DFT results

Task: estimate the r²SCAN result for ErCoSn in Pnma.
Answer: K_0 80 GPa

Task: estimate the HSE result for Ho2TeS2 in P-3m1 (remark: 4f levels left out).
Answer: calculated E_g 2.41 eV

Q: What does r²SCAN give for a neutral palladium-site vacancy (V_Pd) in LaMg4Pd2 in P42/mnm?
A: The net moment change per monovacancy (ΔM_vac) is 0.00 μ_B.

Task: estimate the r²SCAN+rVV10 result for the (110) TlSe-type TlInSe2 surface (remark: about 1.2 eV more on a face of like energy).
Answer: χ (semilocal DFT) 3.54 eV and semilocal ionisation potential IP = E_vac − E_V 4.45 eV